monoclinic hafnium dioxide, defect pair of scandium at the hafnium position and zirconium at the hafnium position, charge 0, spin 1/2, about C1 symmetry, nucleus: O with 3 Hf at 2.03 to 2.16 Å, 2.76 Å from the atom with the most spin by r2SCAN on HSE06 geometries (remark: in a test radical the isotropic part was over 25% off the all-electron value) → ¹⁷O isotropic hyperfine coupling constant -11.7 MHz, ¹⁷O dipolar hyperfine coupling T (A∥ = a_iso + 2T) -11.8 MHz
α-Al2O3 in R-3c, Mn on Al's site, charge 0, spin 2, about C1 symmetry, nucleus: O with 3 Al at 1.83 to 1.96 Å and 1 Mn at 2.08 Å, 2.08 Å from the atom with the most spin by HSE06 → ¹⁷O isotropic hyperfine coupling constant -10.2 MHz, ¹⁷O dipolar hyperfine coupling T (A∥ = a_iso + 2T) -1.92 MHz, C_Q(¹⁷O) 2.30 MHz, asymmetry parameter η 0.48, local spin population from Voronoi analysis 0.051 electrons, local s-channel spin population (PAW-sphere projection) 0.005 electrons